Calculated properties

Task: estimate the r2SCAN result for ZnSiP2 (R3m).
Answer: DOS near EF (about ±0.4 eV) 0.113 states/eV per atom

Q: What does v2-sregTM give for tetragonal Mo6AlPt (P-4m2) (periodic 2/2 multilayer)?
A: The DOS near EF (about ±0.4 eV) is 0.778 states/eV per atom.

Q: What does r2SCAN give for orthorhombic Nb2Fe3Pt3 (Pmmm)?
A: The DOS near EF (about ±0.4 eV) is 0.520 states/eV per atom, the spin polarisation of the electronic states near the Fermi level is -50.94 % and the maximum spin magnetic moment on a single atom is 2.684 Bohr magnetons.

Q: What does PBEsol give for IrSn4 (Ccce)?
A: The DOS near EF (about ±0.4 eV) is 0.368 states/eV per atom.

Task: estimate the r2SCAN result for orthorhombic Ni4Au (Immm).
Answer: DOS near EF (about ±0.4 eV) 1.161 states/eV per atom, spin polarisation of the electronic states near the Fermi level -73.29 % and maximum spin magnetic moment on a single atom 0.761 Bohr magnetons

Task: estimate the vdW-DF3-opt2 result for Ta2NiRh (Pmm2) (1 + 1 superlattice).
Answer: DOS near EF (about ±0.4 eV) 0.969 states/eV per atom

Q: What does r2SCAN+D3(BJ)-ATM give for monoclinic Pd3Pt3Cu4 (P2/m) (periodic 1/1 multilayer)?
A: The DOS near EF (about ±0.4 eV) is 0.780 states/eV per atom.

Task: estimate the LDA result for tetragonal Y2BiO2 (I4/mmm).
Answer: DOS near EF (about ±0.4 eV) 0.119 states/eV per atom